Computed values

Q: What does r²SCAN give for Ti₅Co₂Pd₁₃ (P4/mmm)?
A: The E_f is -0.56 eV per atom.

Q: What does r²SCAN give for U2ZnGa3 (P63/mmc)?
A: The shear modulus is 57 GPa and the E is 141 GPa.

Q: What does derived from the RPA on the spins' coupling (on r2SCAN+U's orbitals) give for Cr(SO₄)F (C2/c)?
A: The E_FM − E_AFM for the lowest antiparallel configuration (RPA) is 5 meV per magnetic atom.

Task: estimate the r²SCAN result for Ru₄B (P-6m2).
Answer: density 11.34 g/cm^3, decomposition energy ΔE_d (compound minus competing phases) 49 meV atom⁻¹, cohesive energy of the solid 6.37 eV per atom and DOS at the Fermi level 0.65 per eV per atom

Task: estimate the r²SCAN result for Li₃LaAs₂ (P-3m1).
Answer: mean atomic volume 19.3 A^3/atom

Task: estimate the r²SCAN result for Ba₃Sn₃N₄ (P-1).
Answer: density 5.36 g/cm^3, decomposition energy ΔE_d (compound minus competing phases) 52 meV atom⁻¹, cohesive energy of the solid 4.07 eV per atom and DOS at the Fermi level 0.24 per eV per atom

Q: What does r2SCAN+U give for RhV2O5 (P1)?
A: The E_f is -1.99 eV per atom.

Task: estimate the r2SCAN+U result for Mn₂TiO₆ (Pnc2).
Answer: site magnetic moment (max.) 2.56 μB, net magnetization 0.00 T and energy advantage of parallel spin alignment over the best alternative arrangement -7 meV per magnetic atom

Q: What does r2SCAN+rVV10 give for Ga₂Sn₂O₇(N₂O) (P2₁)?
A: The mean atomic volume is 11.9 A^3/atom.

Task: estimate the the learned potential PET-MAD, at its own relaxed structure and not DFT's result for Mg₃IrO₅ (Cmcm).
Answer: volume V after geometry optimisation with a machine-learned force field 10.03 A^3/atom, MLIP formation energy (MLIP-relaxed structures) -2.134 eV per atom and ΔE_MLIP vs. competing phases (all phases MLIP-relaxed) 171 meV atom⁻¹

Task: estimate the r²SCAN result for CaNb₆Ga (Cmcm).
Answer: E_f -0.11 eV per atom

Task: estimate the HSE result for Y₂NiSiO₆ (P2₁/c) (remark: the magnetic order is undecided).
Answer: site magnetic moment (max.) 1.71 μB, net magnetization 0.00 T and energy advantage of parallel spin alignment over the best alternative arrangement 0.0 meV per magnetic atom

Task: estimate the r2SCAN+rVV10 result for BaZnSbTe4 (P21/c).
Answer: calculated E_g 0.97 eV

Q: What does r²SCAN give for MgSe (Fm-3m)?
A: The density is 3.03 g/cm^3, the decomposition energy ΔE_d (compound minus competing phases) is 147 meV atom⁻¹ and the cohesive energy of the solid is 3.44 eV per atom.
Experiment gives MgSe (phase not stated) a density of 4.21 g/cm³ and a cohesive energy of 662 kJ/mol, or 3.43 eV per atom (heats of formation).

Task: estimate the r²SCAN result for CaTm₃Mn₄C₄ (P-4m2).
Answer: current spin polarization P (maximized over direction) 50 %, maximum altermagnetic spin splitting 1.81 eV, mean altermagnetic spin-splitting energy ⟨ΔE⟩ 0.691 eV and energy of the lowest non-altermagnetic order relative to the lowest altermagnetic order 39.7 meV per magnetic atom

Q: What does r2SCAN+U give for FeMoF6 (R-3)?
A: The bulk modulus B is 28 GPa.

Q: What does r2SCAN+rVV10 give for Cu₃As₂ (Ibam)?
A: The total magnetic moment per atom is 0.00 μB per atom.

Q: What does r²SCAN give for Hf₂MnAl₃ (R-3m)?
A: The site magnetic moment (max.) is 3.22 μB, the net magnetization is 0.29 T, the abs(P(E_F)) is 1 % and the energy advantage of parallel spin alignment over the best alternative arrangement is 17 meV per magnetic atom.

Task: estimate the LAK result for Ba₄SiP₄ (P-43n).
Answer: mean atomic volume 31.8 A^3/atom

Q: What does r²SCAN give for TiMo₃B₈ (R3m)?
A: The total magnetic moment per atom is 0.00 μB per atom.

Q: What does r2SCAN+U give for InCrO₃ (R-3) (remark: the magnetic order is undecided)?
A: The total magnetic moment per atom is 0.60 μB per atom.

Task: estimate the r2SCAN+U result for Sc₂V₃O₆ (Pnma).
Answer: shear modulus 93 GPa and E 233 GPa

Q: What does r²SCAN give for Cu₉Ge (R-3)?
A: The E_f is 0.01 eV per atom.

Task: estimate the r²SCAN result for La₂Co₃Ru (R-3m) (NM calculation).
Answer: density 9.33 g/cm^3, cohesive energy of the solid 4.60 eV per atom and DOS at the Fermi level 1.202 per eV per atom

Q: What does r²SCAN give for Nb₇O₈ (Cmmm)?
A: The density is 6.93 g/cm^3, the decomposition energy ΔE_d (compound minus competing phases) is 9 meV atom⁻¹, the cohesive energy of the solid is 6.85 eV per atom and the DOS at the Fermi level is 0.22 per eV per atom.

Task: estimate the r²SCAN result for TaNi₃CuZn₂Al (P4/nmm).
Answer: shear modulus 61 GPa and E 165 GPa

Task: estimate the r²SCAN result for CuGaAlPN₄ (Pc).
Answer: density 5.00 g/cm^3, decomposition energy ΔE_d (compound minus competing phases) 1 meV atom⁻¹ and cohesive energy of the solid 4.85 eV per atom

Task: estimate the r²SCAN result for MnPtGe (Pnma).
Answer: density 11.04 g/cm^3, decomposition energy ΔE_d (compound minus competing phases) 21 meV atom⁻¹, cohesive energy of the solid 4.75 eV per atom and DOS at the Fermi level 0.29 per eV per atom

Q: What does r2SCAN+rVV10 give for BiAl₂O₅ (Pnma)?
A: The E_f is -2.50 eV per atom.

Task: estimate the r²SCAN result for Au4MoO4 (P21/c) (remark: the magnetic order is undecided).
Answer: total magnetic moment per atom 0.01 μB per atom

Task: estimate the PBEsol+DMFT at 600 K with a fixed double counting, paramagnetic result for V₄CP₂ (P-62m).
Answer: E_g (DMFT, paramagnetic) 0.0 eV, ratio of the DMFT effective mass to the band mass 1.26, DMFT electronic specific heat coefficient per formula unit 14.6 mJ/(mol K²), max. local √⟨m_z²⟩ (DMFT) 1.84 μB and largest long-lived local moment of the paramagnet along a single axis from dynamical mean-field theory 0.25 μB

Q: What does r²SCAN give for CrPoI (C2/m)?
A: The μ_0M (r2SCAN) is 0.00 T.